DFT results

rev-vdW-DF2 run on Cu(111) under a methylated silica monolayer that faces it with 2 metal-bound oxygens and 2 hydroxyl groups per Si8O12 cell, model of a low-dielectric-constant material (remark: not checked against measurements; an idealized interface) finished: energy gained as the hydroxylated monolayer bonds to the metal and releases H2 (positive if favorable) = 0.162 J/m²